Calculated properties

When the etch step (*Si)3Si• + PF5(g) → (*Si)3SiF + PF4(g) (the dangling bond taking F from PF5) on H/Si(111) at a coverage of one H on every top-layer Si atom (1.15 nm² cell) is calculated with transition-state theory on HSE06-D3(BJ)//r²SCAN+rVV10 with a ωB97M-V cluster correction (remark: r2SCAN+rVV10 missed its lab check on barriers; semilocal DFT tends to lower or remove radicals' barriers), the log₁₀[r(1 Torr, 25 °C)/s⁻¹] for reaction from the gas phase (r per free site) is -14.1, the log₁₀[r(1 Torr, 250 °C)/s⁻¹] for reaction from the gas phase (r per free site) is -6.9, the log₁₀[r(1 Torr, 600 °C)/s⁻¹] for reaction from the gas phase (r per free site) is -2.8, the common logarithm of the rate coefficient in s⁻¹ for crossing the barrier from the adsorbed state at 25 °C is -6.5 and the common logarithm of the rate coefficient in s⁻¹ for crossing the barrier from the adsorbed state at 250 °C is 1.8. When the etch step (*O)3SiF + CH2F2(g) → (*O)2SiF2 + *OCH2F (CH2F2 breaking the Si-O back bond) on α-cristobalite SiO2(101) with 4.9 single silanols per nm² (1.63 nm² cell) is calculated with transition-state theory on rev-vdW-DF2//r²SCAN+rVV10 (remark: r2SCAN+rVV10 missed its lab check on barriers), the log10 of the rate of passing over the activation barrier in s⁻¹ per available site, gas reactant at 1 Torr, 25 °C is -36.6, the log10 of the rate of passing over the activation barrier in s⁻¹ per available site, gas reactant at 1 Torr, 250 °C is -20.3, the log10 of the rate of passing over the activation barrier in s⁻¹ per available site, gas reactant at 1 Torr, 600 °C is -11.3, the log10 of the unimolecular rate constant in s⁻¹ at 25 °C, adsorbed state to transition state is -31.2, the log10 of the unimolecular rate constant in s⁻¹ at 250 °C, adsorbed state to transition state is -12.8 and the log10 of the unimolecular rate constant in s⁻¹ at 600 °C, adsorbed state to transition state is -3.0. We ran transition-state theory on rev-vdW-DF2//r²SCAN+rVV10 on the reaction AsH3(g) → AsH2* + H* (dissociative adsorption) at the two atoms of one dimer (bare Si and bare Si) on bare Si(001)-2×1 surface with one Ge atom occupying the closest equivalent top-layer position that has no bond to the site (2.36 nm² cell) (remark: r2SCAN+rVV10 missed its lab check on barriers) and found that its log10 of the gas-surface reaction rate in s⁻¹ per free site at a reactant gas pressure of 1 Torr and 400 °C is 4.1, its log10 of the gas-surface reaction rate in s⁻¹ per free site at a reactant gas pressure of 1 Torr and 600 °C is 3.7, its log10 of the gas-surface reaction rate in s⁻¹ per free site at a reactant gas pressure of 1 Torr and 800 °C is 3.6, its log10 of the gas-surface reaction rate in s⁻¹ per free site at a reactant gas pressure of 1 Torr and 1000 °C is 3.5, its log10 of the rate coefficient in s⁻¹ for crossing the barrier out of the adsorbed state at 400 °C is 9.0 and its log10 of the rate coefficient in s⁻¹ for crossing the barrier out of the adsorbed state at 600 °C is 9.8.